Simulation summary

With r2SCAN, we obtain for Tl₂MgF₄ in I4/mmm a heat of formation of -2.7 eV per atom.
Calculations on C₈H₃F₂MnO₅ in P2₁/c with r2SCAN+rVV10 yield a heat of formation of -0.6 eV per atom.
Calculations on Ba2Zn3AlGe4 in P-4m2 with r2SCAN yield a heat of formation of -0.4 eV per atom.
With r2SCAN, we obtain for TiCrCu₄Al₂ in P4/mmm a heat of formation of -0.2 eV per atom.
Calculations on Ti₅NbZn₂ in I4/mmm with r2SCAN yield a heat of formation of -0.1 eV per atom.
Calculations on ZrAuZn in Immm with r2SCAN yield a heat of formation of -0.5 eV per atom.
With r2SCAN, we obtain for Ca₂MgZn₃Al₄ in P4̄m2 a heat of formation of -0.2 eV per atom.
With r2SCAN, we obtain for Fr₂ThF₇ in C2/c a heat of formation of -3.4 eV per atom.
With r2SCAN+rVV10, we obtain for Na₂SrNpBr₈ in P2/m a heat of formation of -1.8 eV per atom.
Calculations on SrYAgSe₂S in Cmcm with r2SCAN yield a heat of formation of -1.8 eV per atom.
Calculations on Cr₂Ni₅Rh in Immm with r2SCAN yield a heat of formation of 0.0 eV per atom.
Calculations on CeFe₉Si₄ in I4/mcm with r2SCAN yield a heat of formation of -0.3 eV per atom.
With r2SCAN, we obtain for Ba2SrGa2O6 in I4/mmm a heat of formation of -2.6 eV per atom.
Calculations on La₃Zn₂Sn₂ in Immm with r2SCAN yield a heat of formation of -0.7 eV per atom.
Calculations on ScHfZrCu in P4mm with r2SCAN yield a heat of formation of -0.1 eV per atom.
Calculations on Ni9In2Sb in P4/mmm with r2SCAN yield a heat of formation of -0.1 eV per atom.
Calculations on C11H9N5O in P21 with r2SCAN+rVV10 yield a heat of formation of -0.1 eV per atom.
With r2SCAN, we obtain for NbMnAs in P6̄2m a heat of formation of -0.5 eV per atom.
Calculations on Zr₆Ru₅Pt in Immm with r2SCAN yield a heat of formation of -0.7 eV per atom.
With r2SCAN+rVV10, we obtain for Tl₂Cr₂GeTe₆ in C2/m a heat of formation of -0.3 eV per atom.
With r2SCAN, we obtain for VNi12Sn3 in P4/mmm a heat of formation of -0.2 eV per atom.
Calculations on V₆Fe₅Ru in Immm with r2SCAN yield a heat of formation of -0.1 eV per atom.
With r2SCAN, we obtain for half-Heusler LiInGe in F-43m a heat of formation of -0.3 eV per atom.
Calculations on Sr₃La₃Zn₂RuO₁₂ in Cm with r2SCAN yield a heat of formation of -2.7 eV per atom.